Calculated properties

Crystal	Symmetry	System	Method	Remark	Result
diamond cubic Si	Fd-3m	interstitial Ru, charge 0, spin 1, about Td symmetry, nucleus: Si with 4 Si at 2.35 to 2.39 Å and 1 Ru at 2.74 Å, 2.74 Å from the atom with the most spin, mean of 6 alike	DD-PBE0 on HSE06 geometries	-	net spin within the atom's Voronoi cell 0.015 electrons
4H-SiC	P63mc	O on C's site next to a vacancy of C, 4H polytype, charge +1, spin 1/2, on the hexagonal site of C and the quasi-cubic site of C, about Cs symmetry, nucleus: Si with 4 C at 1.88 to 1.90 Å, 3.06 Å from the atom with the most spin, mean of 2 alike	DD-PBE0 on HSE06 geometries	-	net spin within the atom's Voronoi cell 0.016 electrons
monoclinic HfO2	P21/c	interstitial F next to interstitial H, charge -1, spin 1/2, about C1 symmetry, nucleus: Hf with 7 O at 2.04 to 2.25 Å, 5.67 Å from the atom with the most spin	HSE06 hybrid DFT	this charge is never the stable one	net spin within the atom's Voronoi cell 0.007 electrons; d-orbital spin population in the atom's PAW sphere 0.006 electrons